PbYbZn (No. 186), electrons as charge carriers / r2SCAN + SOC (remark: The undoped crystal's own electrons and holes change the coefficient by 10 μV/K or more up to 10²¹ per cm³ at 300 K, up to 10²¹ at 600 K and up to 10²¹ at 900 K, and the second set's often at heavier doping and lower temperature too. Those values hang on the overlap, and on giving electrons and holes the same relaxation time. r2SCAN can close a real gap) / Seebeck coefficient α for a doping density of 1e+18/cm³ at 600 K -69 μV/K / Seebeck coefficient α for a doping density of 1e+19/cm³ at 600 K -69 μV/K / Seebeck coefficient α for a doping density of 1e+20/cm³ at 600 K -68 μV/K / Seebeck coefficient α for a doping density of 1e+21/cm³ at 600 K -59 μV/K